Simulation summary

Within optB88-vdW on rev-vdW-DF2 geometries, an ordered monolayer of the thiol C4H10S (R-SH → RS* + ½ H2, R = butyl) on (111) face of bare gold (surface density 5.49 molecules per nm², 2 in each cell) (remark: not checked against measurements; without the metal adatoms that real thiolates bind; without the herringbone reconstruction) is found to have an energy change per molecule on reaction of the gas with the uncoated surface (negative if energy is released) of -0.78 eV.

Within transition-state theory on CCSD(T)//PBE0-D3(BJ), the gas-phase reaction GaH2(nPr) → GaH + C3H8 (remark: not checked against measurements) is found to have a log10(k∞/s⁻¹) at 200 °C of -11.8, a log10(k∞/s⁻¹) at 300 °C of -7.4 and a log10(k∞/s⁻¹) at 400 °C of -4.4.

the aqueous conversion of [Sc(C4H4O6)(H2O)4]⁺ (pentagonal bipyramidal, singlet, ligand bound by 1 alcohol OH and 2 carboxyl O, protonated at alcohol O and coordinated alcohol O) to [Sc(C4H4O6)(H2O)3]⁺ (octahedral, singlet, ligand bound by 1 alcohol OH and 2 carboxyl O, protonated at alcohol O and coordinated alcohol O) (balanced by liquid water; ligand, in any protonation state: L-tartrate) was studied in PBE0-D3(BJ)/SMD//B3LYP-D4 with no outer waters (remark: not checked against measurements), where its change in standard Gibbs free energy at 25 °C equals 7.1 kJ/mol.

Within CCSD(T)//ωB97X-D3(BJ), gaseous ScF (name: scandium monofluoride) (remark: not checked against measurements; not a one-electron transition, so may not be a spectrum's first strong band) is found to have an IP_vert of 6.77 eV.

Within r2SCAN, an O atom (bonded to 1 In, 1 Ga and 1 Zn; 2.75 Å from the defect) at interstitial H (charge -1; as a hydroxyl; nearest metals Zn at 2.2 Å, In at 2.6 Å, Ga at 2.6 Å, In at 2.7 Å and In at 2.8 Å) in amorphous InGaZnO₄ quenched at 3 K/ps (remark: such values missed their lab check; a learned potential made the glass; metals trap two of the electrons, and in HSE06 such forms are almost never as stable as charge +1; includes a lasting rearrangement of the glass) is found to have a nuclear quadrupole coupling constant C_Q of ¹⁷O of 4.10 MHz and an asymmetry parameter η of the electric field gradient tensor of 0.62.

Within transition-state theory on optB88-vdW//r2SCAN+rVV10, the reaction Ru(EtCp)(dmpd) → Ru(EtCp)* + dmpd* (Ru(EtCp)(dmpd) = (2,4-dimethylpentadienyl)(ethylcyclopentadienyl)ruthenium) at a full inhibitor layer of butylphosphonic acid (bound by BuPO3H2 → PC4H10O3* + ½ H2; 5.6 per nm²) on bare TiN(100) (1.78 nm² cell, gas at 10 Pa) (remark: not checked against measurements; a structure isn't fully relaxed; a surface atom is drawn up, over an unknown barrier; from a constrained structure, not a true saddle; its electronic state is in doubt; with estimated vibrations) is found to have a log10 of the rate constant from the adsorbed state in s⁻¹ at 250 °C of -91.4.

A Zn atom (bonded to 4 O; 3.78 Å from the defect) at an O vacancy (charge 0; the missing O was bonded to 2 Ga and 1 Zn; nearest metals Ga at 1.4 Å, Ga at 1.7 Å, Zn at 2.0 Å, Zn at 3.0 Å and In at 3.2 Å) in a-InGaZnO (In:Ga:Zn = 2:1:2) was studied in r2SCAN (remark: not checked against measurements; a learned potential made the glass; with the core hole its sign may differ), where its initial-state contribution to the Zn 1s binding energy shift from the average over Zn atoms in the defect-free film equals 0.11 eV and its initial-state Zn 1s core-level binding energy shift relative to the same atom in the defect-free structure equals 0.01 eV.

One H2O molecule in a-Al₂O₃ (most stable location in one simulation box, center-to-nearest-atom distance in undisturbed glass: 1.75 Å, shortest contact: H···O 1.36 Å) was studied in PBE0-D3(BJ) on r2SCAN+rVV10 geometries (remark: not checked against measurements; a learned potential made the glass; bonds of the glass change; for the intact gas, which may also react with the glass), where its ΔE_sol (free gas → dissolved state, negative if exothermic) equals -0.07 eV.